Q: What does BEEF-vdW give for Sn3SbBi3 [P-1, no. 2]?
A: The density of electronic states g(E) within roughly 0.4 eV on either side of the Fermi level is 0.538 states/eV per atom.